GGA-PBEsol run on L10 NiFe (space group P4/mmm) finished: net magnetic moment μ = 1.6 Bohr magnetons per atom; vs experimental value: Fe0.5Ni0.5 (alloy, Fm-3m): saturation moment per atom = 1.56 μB (single crystal, 300 K, disordered, volume magnetization)
PBEsol+D3(BJ) run on Bi5SbTe6 (space group P3m1, no. 156), under biaxial strain of +1.5% in the (0001) plane, other dimensions fixed (remark: doubtful: so small a gap may close between the k-points) finished: theoretical E_gap = 0.0 eV
r²SCAN run on CHfNTi (space group P4/mmm, no. 123), under biaxial strain of -2.4% in the (100) plane, other dimensions fixed finished: mean nearest-neighbour distance = 2.144 Å, min. Hf–1NN distance = 2.144 Å, longest center-to-vertex distance in the Hf coordination polyhedron = 2.217 Å
GGA-PBEsol run on GeSiSn2 (space group P-4m2, no. 115), under biaxial strain of -1% in the (001) plane finished: average volume per atom = 27 Å3/atom